r2SCAN+rVV10 run on Tl₂PtS₂ (Pnma) finished: calculated least direct gap = 0.90 eV
DFT-HSE06 run on Ba₃OsON₄ (I4/mcm) finished: calculated least direct gap = 2.38 eV